Calculated properties

La8AuZn2 (C2/m) by r2SCAN meta-GGA => per-atom electron population of the occupied La(5d) states 2.4, centroid of the occupied La 5d PDOS (EF = 0) -1.12 eV, per-atom electron population of the occupied La(4f) states 0.1, centroid of the occupied La 4f PDOS (EF = 0) -0.81 eV, per-atom electron population of the occupied Au(5d) states 9.5, centroid of the occupied Au 5d PDOS (EF = 0) -5.02 eV
La3BiS6 (R-3) by r2SCAN+rVV10 => energy spacing of the two uppermost valence bands 0.28 eV
Ca2AuSn (P4/mmm) by r2SCAN meta-GGA => mean Bader charge on calcium atoms 1.37 e, mean Bader charge on gold atoms -1.30 e, mean Bader charge on tin atoms -1.44 e
Sc4CoRh2 (R-3m) by r2SCAN meta-GGA => C11 153 GPa, C12 72.5 GPa, C13 83.9 GPa, C33 136 GPa, C44 51.5 GPa, C14 18.5 GPa
Ta2Ni3Rh3 (Pmmm) by r2SCAN meta-GGA => intraband plasma frequency 3.26 eV, rms electron group velocity at EF 3.36 ×10⁵ m/s, product of electrical resistivity ρ and carrier mean free path λ 19.2 ×10⁻¹⁶ Ω m², lowest plasma frequency ωp 2.79 eV, maximum plasma frequency 3.63 eV, product of resistivity and electron mean free path along the most favourable axis 14.0 ×10⁻¹⁶ Ω m²
TiCu6Zn (C2/m) by r2SCAN meta-GGA => per-atom electron population of the occupied Ti(3d) states 3.1, centroid of the occupied Ti 3d PDOS (EF = 0) -2.25 eV, per-atom electron population of the occupied Cu(3d) states 9.7, centroid of the occupied Cu 3d PDOS (EF = 0) -3.36 eV, per-atom electron population of the occupied Zn(3d) states 10, centroid of the occupied Zn 3d PDOS (EF = 0) -7.62 eV
C5H12BrNO (P21/m) by r2SCAN+rVV10 => per-atom electron population of the occupied N(2p) states 3.3, VBM-referenced center of mass of the occupied N 2p partial DOS -7.15 eV, per-atom electron population of the occupied Br(4p) states 5.7, VBM-referenced center of mass of the occupied Br 4p partial DOS -0.22 eV
V4InC3 (P63/mmc) by r2SCAN meta-GGA => per-atom electron population of the occupied C(2p) states 3.3, centroid of the occupied C 2p PDOS (EF = 0) -4.57 eV